Simulation summary

monoclinic Co$_2$NiSe$_4$ (0 0 1) surface, 15.8-Å-thick slab
functional: GGA-PBEsol
calculated band gap: 0.0 eV

NbFeGe$_2$ [P4/nmm, #129]
functional: v2-sregTM
magnetic moment per atom: 0.7 μB/atom

In5Ga3Te3Se5 [P1], neutral Te vacancy (site 3 of 3), 32-atom cell
functional: r2SCAN+D4
calculated largest spacing between adjacent energy levels near the Fermi level: 0.479 eV
calculated HOMO-LUMO energy gap ΔE$_{HL}$: 0.479 eV

RhKSeS [C2/m, #12]
functional: SOGGA
Debye temperature derived from elastic moduli: 310.5 K

Ca$_4$BaTe$_5$ [C2/m, #12]
functional: DFT-LDA
calculated band gap: 1.4 eV

MoHfGe (0 0 1) surface [Pnma, #62], 4.1-Å-thick slab
functional: r²SCAN
work function: 4.4 eV

Al$_5$PtMoNb [Pmm2, #25]
functional: GGA-PBEsol
volume per atom: 15 Å3/atom

Ni$_2$ScP$_2$ (1 0 0) surface [I4/mmm, #139], 7.4-Å-thick slab
functional: HSE03
remark: doubtful: it includes the strain energy of another functional's geometry
surface energy: 1.7 J/m^2